Simulation summary

According to r2SCAN+SOC, Sb2S3 (space group P21/c) has an equilibrium electron-hole pair density of the undoped crystal at 900 K of 5e+15 per cm³.
According to HSE06+SOC, RuPSe (space group P21/c, monoclinic) has an equilibrium electron-hole pair density of the undoped crystal at 600 K of 3.9e+16 per cm³ and an equilibrium electron-hole pair density of the undoped crystal at 900 K of 1.1e+18 per cm³.
According to r2SCAN+SOC, delafossite CuGaO2 (space group R-3m, rhombohedral) (remark: The undoped crystal's own electrons and holes change the coefficient by 10 μV/K or more up to 10¹⁸ per cm³ at 900 K, and the second set's often at heavier doping and lower temperature too. Those values hang on the gap, and on giving electrons and holes the same relaxation time. r2SCAN usually makes a gap too narrow. HSE06 gives these bands a gap of 2.43 eV) has an equilibrium electron-hole pair density of the undoped crystal at 900 K of 1.1e+17 per cm³.
According to r2SCAN+SOC, AgHgVO4 (space group C2, monoclinic) has an equilibrium electron-hole pair density of the undoped crystal at 900 K of 1.8e+16 per cm³.
At the r2SCAN+SOC level, YAgSn2Se4 (space group P2/m, monoclinic) (remark: The undoped crystal's own electrons and holes change the coefficient by 10 μV/K or more up to 10¹⁸ per cm³ at 600 K and up to 10¹⁹ at 900 K, and the second set's often at heavier doping and lower temperature too. Those values hang on the gap, and on giving electrons and holes the same relaxation time. r2SCAN usually makes a gap too narrow. HSE06 gives these bands a gap of 0.90 eV) shows an equilibrium electron-hole pair density of the undoped crystal at 300 K of 6.3e+13 per cm³, an equilibrium electron-hole pair density of the undoped crystal at 600 K of 1.7e+17 per cm³ and an equilibrium electron-hole pair density of the undoped crystal at 900 K of 3.3e+18 per cm³.
At the r2SCAN+SOC level, Y4Te3Se2S2 (space group C2/m, monoclinic) shows an equilibrium electron-hole pair density of the undoped crystal at 900 K of 2.3e+16 per cm³.
According to r2SCAN+SOC, InAlP2 (space group P-4m2, tetragonal) has an equilibrium electron-hole pair density of the undoped crystal at 900 K of 6.9e+14 per cm³.
According to r2SCAN+SOC, Sr3Ga2As4 (space group C2/c) has an equilibrium electron-hole pair density of the undoped crystal at 600 K of 1.2e+15 per cm³ and an equilibrium electron-hole pair density of the undoped crystal at 900 K of 9.7e+16 per cm³.
At the r2SCAN+SOC level, TbBi (space group Fm-3m, cubic) (remark: The undoped crystal's own electrons and holes change the coefficient by 10 μV/K or more up to 10²¹ per cm³ at 300 K, up to 10²¹ at 600 K and up to 10²¹ at 900 K, and the second set's often at heavier doping and lower temperature too. Those values, of which some even have their sign reversed, hang on the overlap, and on giving electrons and holes the same relaxation time. r2SCAN can close a real gap. In the DFT code and without spin-orbit coupling, HSE06 gives these bands no gap) shows an equilibrium electron-hole pair density of the undoped crystal at 300 K of 6.1e+20 per cm³, an equilibrium electron-hole pair density of the undoped crystal at 600 K of 6.3e+20 per cm³ and an equilibrium electron-hole pair density of the undoped crystal at 900 K of 6.6e+20 per cm³.
At the HSE06+SOC level, Li2ZnSn (space group Fm-3m, cubic) shows an equilibrium electron-hole pair density of the undoped crystal at 300 K of 5.3e+21 per cm³, an equilibrium electron-hole pair density of the undoped crystal at 600 K of 5.3e+21 per cm³ and an equilibrium electron-hole pair density of the undoped crystal at 900 K of 5.4e+21 per cm³.
According to HSE06+SOC, CaP3 (space group P-1) has an equilibrium electron-hole pair density of the undoped crystal at 300 K of 8.2e+15 per cm³, an equilibrium electron-hole pair density of the undoped crystal at 600 K of 6.4e+17 per cm³ and an equilibrium electron-hole pair density of the undoped crystal at 900 K of 3.8e+18 per cm³.
At the r2SCAN+SOC level, CsCl-type HfOs (remark: The undoped crystal's own electrons and holes change the coefficient by 10 μV/K or more up to 10²¹ per cm³ at 300 K, up to 10²¹ at 600 K and up to 10²¹ at 900 K, and the second set's often at heavier doping and lower temperature too. Those values hang on the overlap, and on giving electrons and holes the same relaxation time. HSE06 gives these bands no gap) shows an equilibrium electron-hole pair density of the undoped crystal at 300 K of 1.3e+21 per cm³, an equilibrium electron-hole pair density of the undoped crystal at 600 K of 1.3e+21 per cm³ and an equilibrium electron-hole pair density of the undoped crystal at 900 K of 1.3e+21 per cm³.
According to r2SCAN+SOC, Ba2TeSe2 (space group I4/mmm, tetragonal) has an equilibrium electron-hole pair density of the undoped crystal at 900 K of 1.9e+16 per cm³.
According to r2SCAN+SOC, Hg4Te3S (space group P-4m2, tetragonal) (remark: The undoped crystal's own electrons and holes change the coefficient by 10 μV/K or more up to 10¹⁹ per cm³ at 300 K, up to 10²⁰ at 600 K and up to 10²⁰ at 900 K, and the second set's often at heavier doping and lower temperature too. Those values, of which some even have their sign reversed, hang on the gap, and on giving electrons and holes the same relaxation time. r2SCAN usually makes a gap too narrow. HSE06 gives these bands a gap of 0.02 eV) has an equilibrium electron-hole pair density of the undoped crystal at 300 K of 2.3e+18 per cm³, an equilibrium electron-hole pair density of the undoped crystal at 600 K of 8.6e+18 per cm³ and an equilibrium electron-hole pair density of the undoped crystal at 900 K of 1.8e+19 per cm³.
At the HSE06+SOC level, CuCd2InS4 (space group I-42m, tetragonal) shows an equilibrium electron-hole pair density of the undoped crystal at 900 K of 5.4e+15 per cm³.
At the HSE06+SOC level, Cd3Te2S (space group P3m1, trigonal) shows an equilibrium electron-hole pair density of the undoped crystal at 600 K of 1.2e+16 per cm³ and an equilibrium electron-hole pair density of the undoped crystal at 900 K of 2.3e+17 per cm³.
At the r2SCAN+SOC level, NbSeBr3 (space group P2/c, monoclinic) (remark: The undoped crystal's own electrons and holes change the coefficient by 10 μV/K or more up to 10¹⁹ per cm³ at 900 K, and the second set's often at heavier doping and lower temperature too. Those values hang on the gap, and on giving electrons and holes the same relaxation time. r2SCAN usually makes a gap too narrow. HSE06 gives these bands a gap of 1.68 eV) shows an equilibrium electron-hole pair density of the undoped crystal at 600 K of 2.8e+16 per cm³ and an equilibrium electron-hole pair density of the undoped crystal at 900 K of 1.4e+18 per cm³.
At the r2SCAN+SOC level, L12 ScAl3 (remark: The undoped crystal's own electrons and holes change the coefficient by 10 μV/K or more up to 10²¹ per cm³ at 300 K, up to 10²¹ at 600 K and up to 10²¹ at 900 K, and the second set's often at heavier doping and lower temperature too. Those values hang on the overlap, and on giving electrons and holes the same relaxation time. r2SCAN can close a real gap. HSE06 gives these bands no gap) shows an equilibrium electron-hole pair density of the undoped crystal at 300 K of 6e+21 per cm³, an equilibrium electron-hole pair density of the undoped crystal at 600 K of 6e+21 per cm³ and an equilibrium electron-hole pair density of the undoped crystal at 900 K of 6.1e+21 per cm³.
According to HSE06+SOC, PdGeS (space group Pca21, orthorhombic) has an equilibrium electron-hole pair density of the undoped crystal at 300 K of 1.6e+15 per cm³, an equilibrium electron-hole pair density of the undoped crystal at 600 K of 4.7e+17 per cm³ and an equilibrium electron-hole pair density of the undoped crystal at 900 K of 4.8e+18 per cm³.
At the r2SCAN+SOC level, Pt2SeS3 (space group C2/m, monoclinic) (remark: The undoped crystal's own electrons and holes change the coefficient by 10 μV/K or more up to 10¹⁹ per cm³ at 900 K, and the second set's often at heavier doping and lower temperature too. Those values, of which some even have their sign reversed, hang on the gap, and on giving electrons and holes the same relaxation time. r2SCAN usually makes a gap too narrow. HSE06 gives these bands a gap of 1.45 eV) shows an equilibrium electron-hole pair density of the undoped crystal at 600 K of 2.6e+16 per cm³ and an equilibrium electron-hole pair density of the undoped crystal at 900 K of 1.2e+18 per cm³.
According to r2SCAN+SOC, Sr2VN3 (space group Cmce, orthorhombic) has an equilibrium electron-hole pair density of the undoped crystal at 900 K of 2.8e+15 per cm³.
According to HSE06+SOC, BaTeS2 (space group Imm2, orthorhombic) has an equilibrium electron-hole pair density of the undoped crystal at 900 K of 4.3e+15 per cm³.
According to HSE06+SOC, Ag2In2Se3S (space group C2, monoclinic) has an equilibrium electron-hole pair density of the undoped crystal at 600 K of 2e+14 per cm³ and an equilibrium electron-hole pair density of the undoped crystal at 900 K of 1.9e+16 per cm³.
According to r2SCAN+SOC, Zn2SnO4 (space group Cmmm, orthorhombic) (remark: The undoped crystal's own electrons and holes change the coefficient by 10 μV/K or more up to 10¹⁸ per cm³ at 900 K, and the second set's often at heavier doping and lower temperature too. Those values hang on the gap, and on giving electrons and holes the same relaxation time. r2SCAN usually makes a gap too narrow. HSE06 gives these bands a gap of 2.49 eV) has an equilibrium electron-hole pair density of the undoped crystal at 900 K of 3.3e+16 per cm³.
At the HSE06+SOC level, Ag5(PO4)Se (space group P4/nmm, tetragonal) shows an equilibrium electron-hole pair density of the undoped crystal at 900 K of 1.7e+16 per cm³.
At the r2SCAN+SOC level, SrCa2PN (space group P4/mmm, tetragonal) (remark: The undoped crystal's own electrons and holes change the coefficient by 10 μV/K or more up to 10¹⁸ per cm³ at 900 K, and the second set's often at heavier doping and lower temperature too. Those values hang on the gap, and on giving electrons and holes the same relaxation time. r2SCAN usually makes a gap too narrow. HSE06 gives these bands a gap of 1.17 eV) shows an equilibrium electron-hole pair density of the undoped crystal at 600 K of 1.9e+16 per cm³ and an equilibrium electron-hole pair density of the undoped crystal at 900 K of 4.2e+17 per cm³.
According to r2SCAN+SOC, hexagonal DyH3 (remark: The undoped crystal's own electrons and holes change the coefficient by 10 μV/K or more up to 10¹⁹ per cm³ at 300 K, up to 10¹⁹ at 600 K and up to 10²⁰ at 900 K, and the second set's often at heavier doping and lower temperature too. Those values hang on the gap, and on giving electrons and holes the same relaxation time. r2SCAN can close a real gap. In the DFT code and without spin-orbit coupling, HSE06 gives these bands a gap of 0.22 eV) has an equilibrium electron-hole pair density of the undoped crystal at 300 K of 8.5e+18 per cm³, an equilibrium electron-hole pair density of the undoped crystal at 600 K of 1.8e+19 per cm³ and an equilibrium electron-hole pair density of the undoped crystal at 900 K of 3.1e+19 per cm³.
At the HSE06+SOC level, Na3As-type Li3P shows an equilibrium electron-hole pair density of the undoped crystal at 900 K of 2.7e+16 per cm³.
At the HSE06+SOC level, Ba2AgBi (space group Fm-3m, cubic) shows an equilibrium electron-hole pair density of the undoped crystal at 300 K of 2.7e+17 per cm³, an equilibrium electron-hole pair density of the undoped crystal at 600 K of 6.9e+18 per cm³ and an equilibrium electron-hole pair density of the undoped crystal at 900 K of 2.8e+19 per cm³.
At the r2SCAN+SOC level, CeMg2Si2-type BaPd2As2 (remark: The undoped crystal's own electrons and holes change the coefficient by 10 μV/K or more up to 10²¹ per cm³ at 300 K, up to 10²¹ at 600 K and up to 10²¹ at 900 K, and the second set's often at heavier doping and lower temperature too. Those values, of which some even have their sign reversed, hang on the overlap, and on giving electrons and holes the same relaxation time. r2SCAN can close a real gap) shows an equilibrium electron-hole pair density of the undoped crystal at 300 K of 4.7e+21 per cm³, an equilibrium electron-hole pair density of the undoped crystal at 600 K of 4.7e+21 per cm³ and an equilibrium electron-hole pair density of the undoped crystal at 900 K of 4.7e+21 per cm³.
At the r2SCAN+SOC level, SrTe2 (space group I4/mcm) (remark: The undoped crystal's own electrons and holes change the coefficient by 10 μV/K or more up to 10¹⁸ per cm³ at 600 K and up to 10¹⁹ at 900 K, and the second set's often at heavier doping and lower temperature too. Those values, of which some even have their sign reversed, hang on the gap, and on giving electrons and holes the same relaxation time. r2SCAN usually makes a gap too narrow. HSE06 gives these bands a gap of 0.84 eV) shows an equilibrium electron-hole pair density of the undoped crystal at 300 K of 1.8e+15 per cm³, an equilibrium electron-hole pair density of the undoped crystal at 600 K of 7.1e+17 per cm³ and an equilibrium electron-hole pair density of the undoped crystal at 900 K of 7e+18 per cm³.
According to HSE06+SOC, Cd5TeSe4 (space group P3m1, trigonal) has an equilibrium electron-hole pair density of the undoped crystal at 300 K of 3.4e+13 per cm³, an equilibrium electron-hole pair density of the undoped crystal at 600 K of 2.6e+16 per cm³ and an equilibrium electron-hole pair density of the undoped crystal at 900 K of 3.1e+17 per cm³.